Calculated properties

CaMn2O5 [Pmmn], +3% uniaxial strain along [001] by M06-SX => computed bandgap 2.23 eV
Mg2Hg3Te5 [I-4m2], +1.6% biaxial strain in the (001) plane by HSE06 => computed bandgap 0.99 eV
BiFeO3 [P4mm], +2.4% uniaxial strain along [110] by PBEsol+U => computed bandgap 1.35 eV
NbVBr$_{6}$ [Fm-3m, No. 225] by PBEsol+DMFT => computed bandgap 0.00 eV
MoPt [Pmma] by r2SCAN+rVV10 => computed bandgap 0.00 eV
ZrVMoGa$_{4}$ [I-4m2, No. 119] by r2SCAN => computed bandgap 0.00 eV
SiGeS4 [P1] by PBEsol => computed bandgap 2.36 eV
vanadium(III) bromide [C2/m, No. 12], no spin by SOGGA11 => computed bandgap 0.00 eV
VRh [P4/mmm, No. 123], -1% uniaxial strain along [100] by PBEsol => computed bandgap 0.00 eV
Cs$_{2}$Li$_{2}$NiPdSe$_{4}$ [Pmm2, No. 25] by CAM-B3LYP => computed bandgap 4.05 eV
La$_{4}$ZnAg$_{2}$In [R-3m, No. 166] by BEEF-vdW => computed bandgap 0.00 eV
Ba2YBiO2Te3 [Cm] by HSE06 => computed bandgap 2.60 eV